Q: What does LAK on r2SCAN geometries give for an O atom (bonded to 2 Ga and 1 Zn; to 1 In, 1 Ga and 1 Zn without the defect; 2.17 Å from the defect) at an O vacancy (charge +2; the missing O was bonded to 1 Ga and 2 Zn; nearest metals Zn at 2.2 Å, Ga at 2.3 Å, Zn at 2.5 Å, Zn at 3.1 Å and Ga at 3.7 Å) in amorphous InGaZnO4 of low density (5.53 g/cm³) (remark: such values missed their lab check; a learned potential made the glass)?
A: The quadrupole coupling C_Q of ¹⁷O is 5.81 MHz.